Simulation summary

With Stillinger-Weber (force field), we obtain for ordered ZnSe0.5Te0.5 (P3m1) a volume per atom of 25.6 Å³ per atom. With DFT-r2SCAN, we obtain for ordered NiS0.5Se0.5 (I-4m2) a volume per atom of 17.0 Å³ per atom. With MACE-MPA-0 (machine-learned potential), we obtain for Ta3RhFe2Al3 (P-62m) a bulk modulus of 186 GPa. Calculations on C4H5BrN2O (P-1) (at p = 3 GPa) with HSE06+D3(BJ) yield a calculated VBM–CBM gap of 4.71 eV. With DFT-HSE06, we obtain for PbMgSn2SeS3 (Cm) (lattice fixed to that of PbCdSn2SeS3) a calculated VBM–CBM gap of 0.89 eV. With MACE-MPA-0+D3(BJ) (machine-learned potential), we obtain for SrScAgTe3 (Cmcm) a bulk modulus of 41 GPa. With RPA@r2SCAN, we obtain for ZrFeRhGa (F-43m) a formation enthalpy of -0.60 eV/atom. With DFT-PBEsol, we obtain for ZrAgSn (P-62m) a lowest Γ-point phonon frequency excluding acoustic modes (imaginary reported as negative) of -50.00 cm-1. Calculations on CdMg4SeTe4 (Imm2) with DFT-r2SCAN yield a hole conductivity effective mass (directional harmonic mean) of 0.487 m0, a shear modulus (VRH average) of 14.16 GPa, a VRH-averaged elastic modulus E of 37.98 GPa, a ν_VRH of 0.341 and a longitudinal sound velocity v_l (polycrystalline) of 3.795 km s⁻¹. With PET-OMat-S (machine-learned potential), we obtain for zirconium dialuminide (ZrAl2) (I4_1/amd) a c44 of 80.38 GPa, a ν_VRH of 0.209, a longitudinal sound velocity v_l (polycrystalline) of 6.686 km s⁻¹, an aggregate shear-wave velocity V_S of 4.056 km s⁻¹ and a Debye temperature derived from elastic moduli of 507.9 K. With DFT-HSE06, we obtain for monoclinic SrBiO3 ((010) plane strained biaxially by +3%) a calculated E_g (direct) of 1.984 eV and a median optical transition energy of 5.432 eV. With DFT-PBEsol, we obtain for Mg4NiO5 (C2/m) (parallel magnetic moments) a calculated VBM–CBM gap of 1.41 eV. With PET-OMat-S (machine-learned potential), we obtain for C4H7BrINTe2 (Cc) (-1% uniaxial strain along [001]) an energy relative to the unstrained structure of 0.017 meV atom⁻¹ and an axial stress under uniaxial loading (tensile positive) of -0.059 GPa. With DFT-PBEsol, we obtain for BaCa3Ge4O12 (Pm) ((100) plane strained biaxially by -3.6%) an average in-plane stress (σ_xx + σ_yy)/2 (tensile > 0) of -14.68 GPa. With DFT-r2SCAN, we obtain for YRu4Si6 (I-42m) (-4.5% strain applied along the [110] axis) an a-axis lattice constant of 6.234 Å, a c lattice constant of 8.957 Å, a ρ_calc of 6.325 g/cm3, an average nearest-neighbor distance of 2.372 Å, a minimum distance from Y to its nearest neighbors of 2.937 Å and a longest center-to-vertex distance in the Y coordination polyhedron of 3.423 Å. With HSE06+D3(BJ), we obtain for C2H6Mg (P2_1/c) (remark: doubtful: it includes the strain energy of another functional's geometry) a formation enthalpy of -0.07 eV/atom. With rVV10, we obtain for carbon disulfide (CS2) (P4_2/mnm) (at p = 3 GPa) a volume per atom of 21.0 Å³ per atom. With SCAN, we obtain for Pt5Al6 (Immm) a N(E) within ~0.4 eV of E_F of 0.298 states/eV per atom. With DFT-r2SCAN, we obtain for PbSi5Ge6 (C222) a formation enthalpy of 0.09 eV/atom. With DFT-r2SCAN, we obtain for TaNbNi (Fmmm) an a-axis lattice constant of 4.849 Å, a unit-cell parameter b of 8.679 Å, a c lattice constant of 8.851 Å, a ρ_calc of 11.86 g/cm3 and an average nearest-neighbor distance of 2.561 Å. With DFT-PBEsol, we obtain for Ru3Ge (Pm-3m) a lowest Γ-point phonon frequency excluding acoustic modes (imaginary reported as negative) of -89.03 cm-1. Calculations on MgZnSc4Se8 (F-43m) ((001) plane strained biaxially by +1%) with mBJ yield a calculated VBM–CBM gap of 1.43 eV. Calculations on C4H8N10S8 (P-1) with DFT (LDA) yield a volume per atom of 12.4 Å³ per atom. With DFT-PBEsol, we obtain for LaAuO3 (Pm-3m) a lowest Γ-point phonon frequency excluding acoustic modes (imaginary reported as negative) of -140.5 cm-1.